- triclinic Bi2O2(SO3) [P1]: r2SCAN+rVV10 shear modulus 36 GPa, Young's modulus 89 GPa
- ZnAlPS [R3m]: r2SCAN meta-GGA shear modulus 44 GPa, Young's modulus 112 GPa
- MnCo5Al4 [R-3m]: r2SCAN meta-GGA shear modulus 115 GPa, Young's modulus 288 GPa
- WFe2 [P63/mmc]: r2SCAN meta-GGA shear modulus 120 GPa, Young's modulus 307 GPa
- trigonal Y3Rh2Cu [P-3m1]: r2SCAN meta-GGA shear modulus 40 GPa, Young's modulus 106 GPa
- CaMg9Al3 [C2/m]: r2SCAN meta-GGA shear modulus 27 GPa, Young's modulus 68 GPa
- monoclinic SnTe5 [P2/m]: r2SCAN+rVV10 shear modulus 12 GPa, Young's modulus 33 GPa
- cubic Fe3Sn7 [Im-3m]: r2SCAN meta-GGA shear modulus 26 GPa, Young's modulus 68 GPa
- tetragonal La3PN5 [I4/mcm]: r2SCAN+rVV10 shear modulus 61 GPa, Young's modulus 160 GPa
- cubic Laves phase ZrMo2: r2SCAN meta-GGA shear modulus 60 GPa, Young's modulus 165 GPa [measured: shear modulus = 66.1 GPa (C15 Laves, polycrystal, corrected for porosity, sample contains 5% Mo, pulse-echo ultrasound)]
- orthorhombic Cu2CdSiTeS3 [Pmn21]: r2SCAN meta-GGA shear modulus 27 GPa, Young's modulus 71 GPa
- C15b HfNi5: r2SCAN meta-GGA shear modulus 101 GPa, Young's modulus 260 GPa
- tetragonal Ni2RhP [I-4]: r2SCAN meta-GGA shear modulus 49 GPa, Young's modulus 136 GPa
- orthorhombic Ba10Cu5O17 [Immm]: r2SCAN meta-GGA shear modulus 42 GPa, Young's modulus 110 GPa
- orthorhombic PuRhB4 [Cmmm]: r2SCAN meta-GGA shear modulus 162 GPa, Young's modulus 390 GPa
- monoclinic K2B2S7 [C2/c]: r2SCAN meta-GGA shear modulus 11 GPa, Young's modulus 27 GPa